With r²SCAN+D3(BJ), we obtain for ZrSeS2 in #6 a directional harmonic mean hole mass ⟨1/mh*⟩⁻¹ of 0.615 m₀.
With AM05, we obtain for a (11-20)-oriented surface of wurtzite indium(III) nitride (t_film = 9.0 Å) an IP of 5.31 eV.
With GGA-PBE, we obtain for a nanosheet of WNbTe2Se2 (remark: doubtful) an electronic DOS in a window of about ±0.4 eV centered on the Fermi energy of 0.531 states/eV per atom.
Calculations on a (001)-oriented surface of C54 titanium digermanide in #70 (t_film = 10.9 Å) with r²SCAN yield a mean distance to the closest neighbouring atom of 2.619 Å, a vertical distance between the film's topmost and bottommost nuclei of 9.032 Å and a separation of the closest pair of atoms of 2.569 Å.
Calculations on a V_In^0 center in InLi in #221 (cell size N_atoms = 32) with r²SCAN yield a mean outward relaxation of the nearest neighbours around the defect of -0.090 Å and a largest atomic shift in the host crystal of 0.090 Å.
With GGA-PBEsol, we obtain for an In_Sn center in a sheet of stannous oxide (SnO) (12.5% In doping) a geometric thickness (center to center of the outermost atoms) of 2.387 Å, a doped-site bond distance d_avg, averaged over the 4 nearest neighbours of 2.219 Å and a ΔA_atom/A_atom of 1.150 %.
With SevenNet-0 (machine-learned potential), we obtain for the (100) surface of ZrO2 in P42/nmc (10.8 Å film) a surface energy of 0.94 J m-2. When ZrO2 (tetragonal, P42/nmc) is measured, the mean surface energy is 0.9 J/m² (nanostructure, surface enthalpy, nanocrystalline samples, area from XRD crystallite size, oxide melt solution calorimetry).
Calculations on a V_Mo^0 center (next to 2 S, 1 Se and 3 Te) in a sheet of Mo4SeS3Te4 (relative to the pure elements, supercell of 36 atoms) with SevenNet-l3i5 (machine-learned potential) yield a formation energy E_f of 2.60 eV.
With vdW-DF-cx, we obtain for a Ga_In^0 center (site 3 of 3) in GaInAs2 in #38 (relative to the pure elements, supercell of 32 atoms) (remark: doubtful: it includes the strain energy of another functional's geometry) a formation energy E_f of -0.32 eV.
With HSE, we obtain for a nanosheet of BiSbSeTe2 a theoretical largest energy gap near the Fermi level of 1.054 eV and a theoretical gap between the highest occupied and lowest unoccupied levels of 1.054 eV.
With PBE+D3, we obtain for the (11-20) surface of MgCdSe2 in P3m1 (6.5 Å film) an IP of 5.97 eV.
With SCAN, we obtain for NaSbSeTe in #160 an electron effective mass of 0.16 m₀.